Formula & Symmetry & System & Functional & Remark & Result \\
\hline
InAlO3(10-10) surface & P63/mmc, no. 194 & 11.3 Å film & HSE06@PBE & - & ionization potential (IP) 6.82 eV \\
GeSi3 & P2/m, no. 10 & neutral Si monovacancy (VSi) (next to 2 Ge and 2 Si), 32-atom cell, Si-rich & LDA & doubtful: it includes the strain energy of another functional's geometry & formation enthalpy 3.34 eV \\